With r2SCAN+rVV10, we obtain for the reaction Al-O + HCl → Al-Cl + H-O of one molecule with one Al-O bond in amorphous-phase Al<sub>2</sub>O<sub>3</sub> (for one representative 1.83 Å Al–O bond, attacked Al coordinated by 5 O, leaving O by 3 Al, at 98° and 107° to the breaking bond) (remark: this method missed its lab check on reaction energies; a learned potential made the glass; other bonds change too; the search is unsure in glasses with a metal; the molecule falls apart with no barrier; the attacked bond doesn't fully break) a reaction free energy (25 °C, 1 bar of each gas) of 4.21 eV, a reaction free energy (400 °C, 1 bar of each gas) of 4.83 eV and a reaction free energy (900 °C, 1 bar of each gas) of 5.62 eV.
Calculations on the reaction Si-O + H2O → Si-OH + H-O of one molecule with one Si-O bond in amorphous CaMgSi2O6 (at one 1.68 Å bond picked as typical, with the attacked Si bonded to 4 O, and the leaving O to 2 Si and 1 Ca at angles of 89° and 124° to the bond) with r2SCAN+rVV10 (remark: this method missed its lab check on reaction energies; a learned potential made the glass; other bonds change too; the search is unsure in glasses with a metal; includes a lasting rearrangement of the glass) yield a reaction free energy (25 °C, 1 bar of each gas) of 0.92 eV, a reaction free energy (400 °C, 1 bar of each gas) of 1.55 eV and a reaction free energy (900 °C, 1 bar of each gas) of 2.36 eV.
Calculations on the reaction Si-H + HF → Si-F + H2 of one molecule with one Si-H bond in Si<sub>44</sub>N<sub>62</sub>H<sub>26</sub> model of a-SiN:H with 20% hydrogen content (single site chosen for low product energy, bond length: 1.49 Å, attacked Si coordination: 1 H + 3 N, leaving H coordination: 1 Si) with r2SCAN+rVV10 (remark: this method missed its lab check on reaction energies; the glass is a bond-switching model) yield a ΔG<sub>rxn</sub> (25 °C, gas-phase byproduct, each gas at 1 bar) of -1.72 eV, a ΔG<sub>rxn</sub> (400 °C, gas-phase byproduct, each gas at 1 bar) of -1.64 eV and a ΔG<sub>rxn</sub> (900 °C, gas-phase byproduct, each gas at 1 bar) of -1.56 eV.
With r2SCAN+rVV10, we obtain for the reaction Si-N + HF → Si-F + H-N of one molecule with one Si-N bond in hydrogenated amorphous silicon carbonitride (SiCN:H) with 21% H (modelled as Si46N32C26H28) (at one 1.77 Å bond picked for a low transition state, with the attacked Si bonded to 1 H and 3 N, and the leaving N to 3 Si at angles of 113° and 116° to the bond) (remark: this method missed its lab check on reaction energies; the glass is a bond-switching model; this glass's gap and easiest reactions may be those of defects) a reaction free energy (25 °C, 1 bar of each gas) of -0.85 eV, a reaction free energy (400 °C, 1 bar of each gas) of -0.26 eV and a reaction free energy (900 °C, 1 bar of each gas) of 0.49 eV.
Calculations on the reaction Si-C + H2O → Si-OH + H-C of one molecule with one Si-C bond in organosilicate glass (SiCOH) with CH2 as a quarter of its bridges (modelled as Si32C16O48H32) (at one 1.86 Å bond picked as typical, with the attacked Si bonded to 3 O and 1 C, and the leaving C to 2 H and 2 Si at angles of 106°, 109° and 117° to the bond) with r2SCAN+rVV10 (remark: this method missed its lab check on reaction energies; the glass is a bond-switching model) yield a reaction free energy (25 °C, 1 bar of each gas) of 0.20 eV, a reaction free energy (400 °C, 1 bar of each gas) of 0.79 eV and a reaction free energy (900 °C, 1 bar of each gas) of 1.53 eV.
Calculations on the reaction Si-O + NH3 → Si-NH2 + H-O of one molecule with one Si-O bond in BPSG (Si<sub>28</sub>B<sub>6</sub>P<sub>4</sub>O<sub>75</sub> model, Si:B:P = 14:3:2) (one bond chosen as representative, 1.64 Å long, coordination 4 O at the attacked Si and 2 Si at the leaving O, angle at that O 128°) with r2SCAN+rVV10 (remark: this method missed its lab check on reaction energies; the glass is a bond-switching model) yield a reaction free energy (25 °C, 1 bar of each gas) of 1.23 eV, a reaction free energy (400 °C, 1 bar of each gas) of 1.81 eV and a reaction free energy (900 °C, 1 bar of each gas) of 2.52 eV.
With r2SCAN+rVV10, we obtain for the reaction Si-Si + HF → Si-F + H-Si of one molecule with one Si-Si bond in a-Si:H supercell of composition H<sub>12</sub>Si<sub>108</sub> (hydrogen atomic fraction 10%) (for a typical Si–Si bond of 2.36 Å, with 4 Si neighbors on the attacked atom and 4 on the leaving atom, whose other bonds make angles of 88°, 102° and 111° with this bond) (remark: this method missed its lab check on reaction energies; a learned potential made the glass; other bonds change too; some cells of the glass have a lower form) a reaction free energy (25 °C, 1 bar of each gas) of 0.52 eV, a reaction free energy (400 °C, 1 bar of each gas) of 1.09 eV and a reaction free energy (900 °C, 1 bar of each gas) of 1.81 eV.
With r2SCAN+rVV10, we obtain for the reaction Si-H + HF → Si-F + H2 of one molecule with one Si-H bond in non-crystalline SiC hydrogenated to 42 at.% H (cell formula Si<sub>40</sub>C<sub>44</sub>H<sub>60</sub>) (scissile bond 1.49 Å, one site picked for a low-lying TS, Si reaction center bound to H (1.49 Å), C (1.85 Å), C (1.93 Å) and C (1.97 Å), departing H bound to 1 Si) (remark: this method missed its lab check on reaction energies; the glass is a bond-switching model) a ΔG<sub>rxn</sub> (25 °C, gas-phase byproduct, each gas at 1 bar) of -1.46 eV, a ΔG<sub>rxn</sub> (400 °C, gas-phase byproduct, each gas at 1 bar) of -1.39 eV and a ΔG<sub>rxn</sub> (900 °C, gas-phase byproduct, each gas at 1 bar) of -1.31 eV.
With r2SCAN+rVV10, we obtain for the reaction Si-N + H2 → Si-H + H-N of one molecule with one Si-N bond in amorphous-phase Si<sub>3</sub>N<sub>4</sub> (breaking one 1.79 Å bond, chosen for its low saddle-point energy, between an attacked Si with 4 N ligands and a leaving N linking 3 Si at 108° and 123° to the bond) (remark: this method missed its lab check on reaction energies; a learned potential made the glass) a reaction free energy (25 °C, 1 bar of each gas) of 0.59 eV, a reaction free energy (400 °C, 1 bar of each gas) of 1.10 eV and a reaction free energy (900 °C, 1 bar of each gas) of 1.78 eV.
Calculations on the reaction Si-N + H2 → Si-H + H-N of one molecule with one Si-N bond in Si<sub>28</sub>B<sub>24</sub>N<sub>54</sub>C<sub>8</sub>H<sub>10</sub> model of amorphous SiBCN with 8 at.% hydrogen (one typical site: 1.74 Å bond, attacked Si with 4 N neighbors, leaving N with 1 B and 2 Si neighbors, angles to the bond 116° and 121°) with r2SCAN+rVV10 (remark: this method missed its lab check on reaction energies; the glass is a bond-switching model; other bonds change too; this glass's gap and easiest reactions may be those of defects; the attacked bond doesn't fully break) yield a reaction free energy (25 °C, 1 bar of each gas) of 2.09 eV, a reaction free energy (400 °C, 1 bar of each gas) of 2.61 eV and a reaction free energy (900 °C, 1 bar of each gas) of 3.31 eV.
With r2SCAN+rVV10, we obtain for the reaction Si-O + H2 → Si-H + H-O of one molecule with one Si-O bond in organosilica glass (SiCOH) with Si:CH3 = 3:1 (model composition Si<sub>30</sub>C<sub>10</sub>O<sub>55</sub>H<sub>30</sub>) (one bond chosen as representative, 1.61 Å long, coordination 4 O at the attacked Si and 2 Si at the leaving O, angle at that O 132°) (remark: this method missed its lab check on reaction energies; the glass is a bond-switching model) a reaction free energy (25 °C, 1 bar of each gas) of 2.13 eV, a reaction free energy (400 °C, 1 bar of each gas) of 2.60 eV and a reaction free energy (900 °C, 1 bar of each gas) of 3.23 eV.
Calculations on the reaction Si-O + H2O → Si-OH + H-O of one molecule with one Si-O bond in p-OSG (SiCOH) with 2 CH3 per 3 Si (cell composition Si<sub>27</sub>C<sub>18</sub>O<sub>45</sub>H<sub>54</sub>) (scission of a representative 1.63 Å bond, with 3 O and 1 C around the attacked silicon and 2 Si subtending 134° at the leaving oxygen) with r2SCAN+rVV10 (remark: this method missed its lab check on reaction energies; the glass is a bond-switching model) yield a reaction free energy (25 °C, 1 bar of each gas) of 0.39 eV, a reaction free energy (400 °C, 1 bar of each gas) of 1.00 eV and a reaction free energy (900 °C, 1 bar of each gas) of 1.77 eV.
Calculations on the reaction Si-H + H2O → Si-OH + H2 of one molecule with one Si-H bond in hydrogenated amorphous silicon carbonitride (SiCN:H) with 39% H (modelled as Si36N22C28H54) (at one 1.49 Å bond picked for a low transition state, with the attacked Si bonded to 1 H, 2 N and 1 C, and the leaving H to 1 Si) with r2SCAN+rVV10 (remark: this method missed its lab check on reaction energies; the glass is a bond-switching model) yield a ΔG<sub>rxn</sub> (25 °C, gas-phase byproduct, each gas at 1 bar) of -1.19 eV, a ΔG<sub>rxn</sub> (400 °C, gas-phase byproduct, each gas at 1 bar) of -1.07 eV and a ΔG<sub>rxn</sub> (900 °C, gas-phase byproduct, each gas at 1 bar) of -0.96 eV.
With r2SCAN+rVV10, we obtain for the reaction Hf-O + CH3OH → Hf-OCH3 + H-O of one molecule with one Hf-O bond in amorphous-phase HfO<sub>2</sub> (at one representative 2.17 Å Hf–O bond, attacked Hf coordinated by 7 O, leaving O by 4 Hf at 101°, 106° and 130° to that bond) (remark: this method missed its lab check on reaction energies; a learned potential made the glass; other bonds change too; the search is unsure in glasses with a metal; the attacked bond doesn't fully break) a reaction free energy (25 °C, 1 bar of each gas) of 3.57 eV, a reaction free energy (400 °C, 1 bar of each gas) of 4.40 eV and a reaction free energy (900 °C, 1 bar of each gas) of 5.48 eV.
With r2SCAN+rVV10, we obtain for the reaction Hf-O + H2O → Hf-OH + H-O of one molecule with one Hf-O bond in amorphous Hf2Si2O5N2 (at one 2.11 Å bond picked as typical, with the attacked Hf bonded to 4 O and 2 N, and the leaving O to 1 Si and 2 Hf at angles of 97° and 100° to the bond) (remark: this method missed its lab check on reaction energies; a learned potential made the glass; other bonds change too; the search is unsure in glasses with a metal; the attacked bond doesn't fully break) a reaction free energy (25 °C, 1 bar of each gas) of 0.53 eV, a reaction free energy (400 °C, 1 bar of each gas) of 1.21 eV and a reaction free energy (900 °C, 1 bar of each gas) of 2.09 eV.
Calculations on the reaction Si-O + NH3 → Si-NH2 + H-O of one molecule with one Si-O bond in amorphous Si<sub>42</sub>C<sub>10</sub>O<sub>64</sub> cell representing H-free SiOC with 9 at.% C (scission of a representative 1.66 Å bond, with 3 O and 1 C around the attacked silicon and 2 Si subtending 129° at the leaving oxygen) with r2SCAN+rVV10 (remark: this method missed its lab check on reaction energies; the glass is a bond-switching model) yield a reaction free energy (25 °C, 1 bar of each gas) of 1.52 eV, a reaction free energy (400 °C, 1 bar of each gas) of 2.17 eV and a reaction free energy (900 °C, 1 bar of each gas) of 2.99 eV.